DFT results

monoclinic NaLiTaNbO₆ (C2, #5) was studied in PBE (remark: doubtful: the cell and its end members may not have kept one structure), where its ΔH_mix relative to Li₂TaNbO₆ (C2) and Na₂TaNbO₆ (C2) equals -3.021 meV atom⁻¹.